Computed values

## HfTiSi₈C₁₀ (Cm, No. 8)
PBE results
mean distance from Ti to its 4 nearest neighbours: 2.042 Å
mean distance from Hf to its 4 nearest neighbours: 2.138 Å

## TiGeSi2N4O2 (P1)
PBEsol results
mean distance from Ti to its 4 nearest neighbours: 1.877 Å

## hafnium zirconium titanium oxide HfZr₂TiO₈ (Amm2, No. 38)
PBEsol results
mean distance from Ti to its 4 nearest neighbours: 1.960 Å